DFT results

formula  symmetry  theory  result
Ti2Rh6B  Fm-3m  r²SCAN  resistivity at 300 K of a square wire 8 nm wide in r2SCAN, with any correction for spin-orbit coupling 28.7 μΩ cm; Drude lifetime of the electrons at 300 K in r2SCAN, with any correction for spin-orbit coupling 13.1 fs; phonon-limited resistivity at 77 K by Ziman's formula in r2SCAN, with any correction for spin-orbit coupling 2.48 μΩ cm; plasma energy in r2SCAN, with any correction for spin-orbit coupling 4.60 eV; rise of the phonon-limited resistivity with temperature at 300 K in r2SCAN, with any correction for spin-orbit coupling 0.369 % per K; ratio of the highest to the lowest resistivity by direction in r2SCAN, with any correction for spin-orbit coupling 1.00
Zr2N  P42/mnm  r²SCAN  resistivity at 300 K of a square wire 8 nm wide in r2SCAN, with any correction for spin-orbit coupling 22.3 μΩ cm; Drude lifetime of the electrons at 300 K in r2SCAN, with any correction for spin-orbit coupling 11.3 fs; phonon-limited resistivity at 77 K by Ziman's formula in r2SCAN, with any correction for spin-orbit coupling 2.68 μΩ cm; plasma energy in r2SCAN, with any correction for spin-orbit coupling 3.98 eV; rise of the phonon-limited resistivity with temperature at 300 K in r2SCAN, with any correction for spin-orbit coupling 0.420 % per K; ratio of the highest to the lowest resistivity by direction in r2SCAN, with any correction for spin-orbit coupling 2.81
Cu3Nb4  P6/mmm, No. 191  r²SCAN  resistivity at 300 K of a square wire 8 nm wide in r2SCAN, with any correction for spin-orbit coupling 27.9 μΩ cm; Drude lifetime of the electrons at 300 K in r2SCAN, with any correction for spin-orbit coupling 6.4 fs; phonon-limited resistivity at 77 K by Ziman's formula in r2SCAN, with any correction for spin-orbit coupling 6.87 μΩ cm; plasma energy in r2SCAN, with any correction for spin-orbit coupling 4.18 eV; rise of the phonon-limited resistivity with temperature at 300 K in r2SCAN, with any correction for spin-orbit coupling 0.361 % per K; ratio of the highest to the lowest resistivity by direction 2.93
CN2Zr3  P-3m1, No. 164  r²SCAN  resistivity at 300 K of a square wire 8 nm wide in r2SCAN, with any correction for spin-orbit coupling 27.0 μΩ cm; Drude lifetime of the electrons at 300 K in r2SCAN, with any correction for spin-orbit coupling 6.1 fs; phonon-limited resistivity at 77 K by Ziman's formula 1.19 μΩ cm; plasma energy in r2SCAN, with any correction for spin-orbit coupling 7.15 eV; rise of the phonon-limited resistivity with temperature at 300 K in r2SCAN, with any correction for spin-orbit coupling 0.449 % per K; ratio of the highest to the lowest resistivity by direction in r2SCAN, with any correction for spin-orbit coupling 1.01